Simulation summary

Na2Ti3CrO9 in C2/m by r²SCAN => maximum site-projected spin moment 2.080 Bohr magnetons
ordered Hf0.5Zr0.5SiO4 in C2/m by HSEsol => calculated E_g^dir 4.290 eV
CuI, 2D sheet by GGA-PBE => electron affinity 2.67 eV
Ga2AlB3N6 in R3 by rev-vdW-DF2 => m_h* (harmonic average over directions) 1.174 m_0